Calculated properties

Task: estimate the HSE06-D3(BJ)//r2SCAN+rVV10 result for the etch step (*Si)3SiCl + Br(g) → (*Si)2SiBrCl + *Si• (Br• breaking the Si-Si back bond) on Si(111), with one Cl on each top Si atom (1.15 nm² cell) (remark: this method missed its lab check on barriers; semilocal DFT tends to lower or remove radicals' barriers; without the halogen atom's spin-orbit coupling).
Answer: relative energy of the transition state, with the separated reactants as zero 0.92 eV

Q: What does r2SCAN on r2SCAN+rVV10 geometries give for the reaction Si-CH3 + H2S → Si-SH + CH4 of one molecule with one Si-CH3 bond in porous organosilicate glass (SiCOH) with a CH3:Si ratio of 2:3 (Si27C18O45H54 model) (a single typical 1.84 Å bond between the attacked Si (bound to 3 O, 1 C) and the leaving C (bound to 3 H, 1 Si, angles to the bond 110°, 111°, 111°)) (remark: barely checked against measurements; the glass is a bond-switching model; probably about 0.2 eV too low, to judge by coupled cluster on molecules)?
A: The energy of the transition state with respect to the separated reactants (free molecule and glass) is 2.42 eV and the barrier height from the molecule's lowest-energy configuration adjacent to the bond is 2.61 eV.

Q: What does rev-vdW-DF2 on r2SCAN+rVV10 geometries give for the reaction S-S + H2O → S-OH + H-S of one molecule with one S-S bond in amorphous-phase GeS2 (lowest identified by screening such bonds) (remark: barely checked against measurements; a learned potential made the glass; probably about 0.2 eV too low, to judge by coupled cluster on molecules)?
A: The energy of the transition state with respect to the separated reactants (free molecule and glass) is 1.55 eV.

Q: What does PBE0-D3(BJ) on r2SCAN+rVV10 geometries give for the reaction Ca-O + H2 → Ca-H + H-O of one molecule with one Ca-O bond in amorphous-phase CaMgSi2O6 (representative site with a 2.36 Å Ca–O bond, target Ca bound to 6 O, leaving O bound to 1 Si, 1 Mg and 1 Ca inclined at 104° and 129° to the bond) (remark: barely checked against measurements; a learned potential made the glass; probably about 0.2 eV too low, to judge by coupled cluster on molecules; the search is unsure in glasses with a metal; the attacked bond doesn't fully break)?
A: The energy of the transition state with respect to the separated reactants (free molecule and glass) is 2.46 eV and the barrier height from the molecule's lowest-energy configuration adjacent to the bond is 2.52 eV.

Q: What does r2SCAN+rVV10 give for the reaction O-Co(C5H5)* + NH3 → O-Co(NH2)* + CpH (co-reactant's ligand exchange; following O-H* + CoCp2 → O-Co(C5H5)* + CpH; the grafted Co is bonded to one O and one OH of the surface) on α-cristobalite SiO2(101) with 4.9 single silanols per nm² (1.63 nm² cell) (remark: this method missed its lab check on barriers; a spin crossing wasn't calculated; its electronic state is in doubt; the reference surface isn't in its lowest form)?
A: The ΔE‡ measured from the infinitely separated reactants is 0.25 eV.

Task: estimate the r2SCAN on r2SCAN+rVV10 geometries result for the reaction Si-CH3 + CH3OH → Si-OCH3 + CH4 of one molecule with one Si-CH3 bond in organosilicate glass (SiCOH) with one methyl group to three Si (modelled as Si30C10O55H30) (at one 1.83 Å bond picked for a low transition state, with the attacked Si bonded to 3 O and 1 C, and the leaving C to 3 H and 1 Si at angles of 108°, 112° and 113° to the bond) (remark: barely checked against measurements; the glass is a bond-switching model; probably about 0.2 eV too low, to judge by coupled cluster on molecules).
Answer: energy of the transition state with respect to the separated reactants (free molecule and glass) 1.68 eV and barrier height from the molecule's lowest-energy configuration adjacent to the bond 1.91 eV

Task: estimate the rev-vdW-DF2 on r2SCAN+rVV10 geometries result for the reaction In-O + H2 → In-H + H-O of one molecule with one In-O bond in amorphous-phase InGaZnO4 (one typical site with d(In–O) = 2.19 Å, CN(attacked In) = 6 O, CN(leaving O) = 4 In, ∠In–O–In = 108°, 112° and 139° to this bond) (remark: barely checked against measurements; a learned potential made the glass; other bonds change too; probably about 0.2 eV too low, to judge by coupled cluster on molecules; the search is unsure in glasses with a metal; reducing the cations instead may be far more favourable).
Answer: energy of the transition state with respect to the separated reactants (free molecule and glass) 1.57 eV and barrier height from the molecule's lowest-energy configuration adjacent to the bond 0.86 eV

Q: What does r2SCAN on r2SCAN+rVV10 geometries give for the reaction Sr-O + H2 → Sr-H + H-O of one molecule with one Sr-O bond in amorphous-phase SrTiO3 (at a representative 2.59 Å Sr–O bond, with the attacked Sr coordinated by 7 O, and the leaving O by 1 Ti and 3 Sr at 89°, 97° and 110° to that bond) (remark: barely checked against measurements; a learned potential made the glass; other bonds change too; probably about 0.2 eV too low, to judge by coupled cluster on molecules; the search is unsure in glasses with a metal; reducing the cations instead may be far more favourable; the attacked bond doesn't fully break)?
A: The energy of the transition state with respect to the separated reactants (free molecule and glass) is 1.45 eV and the barrier height from the molecule's lowest-energy configuration adjacent to the bond is 0.87 eV.